At the r2SCAN+U level, pyr-ferric fluoride shows a density of 2.69 g/cm³ and an energy above competing phases of 31 meV/atom. In experiments on FeF3 (hexagonal), the density is 3.52 g/cm³. According to r2SCAN+rVV10, an Ag₂MgSiSe₄(001) slab (No. 121) has a surface energy of 0.40 J/m². According to r2SCAN+rVV10, Pb3O2Br2 (Pnma) has an energy of formation of -1.26 eV per atom. In experiments on it, the formation enthalpy is -738.06 kJ/mol. At the r2SCAN+rVV10 level, KAg (No. 166) shows a density of 3.00 g/cm³, an energy above competing phases of 98 meV/atom, a cohesive energy of 1.94 eV/atom and a states at Fermi level of 0.34 per eV per atom. At the DFT-HSE06 level, double perovskite Sr₂DyTaO₆ (remark: 4f levels left out) shows a computed band gap of 5.50 eV. At the DFT-r2SCAN level, Ca7CrTa32O88 (C2) shows a density of 7.59 g/cm³, an energy above competing phases of 7 meV/atom and a cohesive energy of 7.26 eV/atom. According to DFT-r2SCAN, a CaY₂Ge₄O₁₂(010) slab (No. 67) (remark: perhaps lowered by a distortion) has a surface energy of 1.18 J/m². According to DFT-r2SCAN, K₂TeSe₃ (No. 14) has a bulk modulus of 11 GPa. At the DFT-HSE06 level, lanthanum yttriate (No. 73) shows a computed least direct gap of 5.24 eV, a computed band gap with spin-orbit coupling of 5.22 eV, a density of 5.55 g/cm³ and an energy above competing phases of 32 meV/atom. According to r2SCAN+rVV10, LiInSiSe₄ (No. 82) has an energy of formation of -0.80 eV per atom. According to DFT-HSE06, Y3AlO6 (Cmc21) has a computed least direct gap of 6.24 eV. According to r2SCAN+rVV10, La₁₀Te₁₉ (No. 86) has an energy of formation of -1.69 eV per atom. At the r2SCAN+rVV10 level, FeVTe₂ (No. 156) (remark: the magnetic order is undecided) shows a largest atomic moment of 3.07 μB, a magnetisation of 0.00 T and a size of the spin polarisation at Fermi level of 0.00 %. At the DFT-r2SCAN level, Mn₄FeGe₃ (No. 182) shows a density of 7.39 g/cm³, an energy above competing phases of -3 meV/atom, a cohesive energy of 3.83 eV/atom and a states at Fermi level of 0.35 per eV per atom. At the DFT-r2SCAN level, a neutral zinc vacancy (V_{Zn}) in Zn₂HfO₄ (No. 12) shows a change of the net moment by a vacancy of 0.00 μB. At the DFT-r2SCAN level, an Y₂Os(001) slab (No. 62) shows an adsorption energy of whole CH4 in r2SCAN of -0.15 eV. According to DFT-r2SCAN, a ZrRh₃B(310) slab (No. 221) has a surface energy of 2.30 J/m². According to RPBE, a Ba₈Nb₇O₂₄(0001) slab (No. 156) has an adsorption energy of whole H2 in RPBE of -0.08 eV. According to PET-MAD scaled to r2SCAN, in a cluster expansion on structures that the potential relaxed and DFT didn't, PdAuSn2 (P-3m1) (pair: Au Pd) has a disordering temperature by a learned potential's cluster expansion, scaled to DFT of 490 K, a temperature of full disorder by a learned potential's cluster expansion, scaled to DFT of 510 K, a share of antisites at 1000 K by a learned potential's cluster expansion, scaled to DFT of 50 % and an ordering energy by a learned potential's cluster expansion, scaled to DFT of 15 meV per atom. At the r2SCAN+rVV10 level, a Ba₂Rh₂In(111̄) slab (No. 15) shows a surface energy of 0.73 J/m². According to r2SCAN+rVV10, a SnGe₃Te₄(213̄1) slab (No. 160) has a surface energy of 0.42 J/m². At the r2SCAN+D4 level, ErSeI (No. 59) (remark: 4f moments left out) shows a net moment of 0.00 μB per atom. At the DFT-r2SCAN level, a neutral oxygen vacancy (V_{O}) in CsSmO₂ (No. 194) (in the oxygen-rich limit) shows a defect formation energy of 6.60 eV. According to DFT-r2SCAN, ScHfSi₂ (No. 38) has a density of 6.68 g/cm³, an energy above competing phases of 16 meV/atom, a cohesive energy of 5.78 eV/atom and a states at Fermi level of 0.37 per eV per atom.